## Sr6Sb3O2 [I4/mmm], (101) surface, 14.6 Å film
DFT-PBEsol results
work function: 3.06 eV

## SrRuSb2 [P4/nmm], (100) surface, 10.9 Å film
optB86b-vdW results
work function: 4.12 eV

## Zr2TiNi [P4mm], (110) surface, 6.5 Å film
DFT-PBEsol results
work function: 3.81 eV

## Ti3ZnAl (110) surface [Cmcm, #63], slab thickness = 7.6 Å
DFT (LDA) results
work function: 3.66 eV

## Th2Ge (101) surface [I4/mcm, #140], slab thickness = 6.9 Å
DFT-r2SCAN results
work function: 2.91 eV

## RhPt2Ga2 [P-3m1], (10-10) surface, 10.7 Å film
DFT-HSE06 results
work function: 4.55 eV

## TaV5C6 (010) surface [C2/m, #12], slab thickness = 4.4 Å
r2SCAN+D3(BJ) results
work function: 4.43 eV

## Nb4SnSe8 (001) surface [F-43m, #216], slab thickness = 5.3 Å
DFT-r2SCAN results
work function: 4.89 eV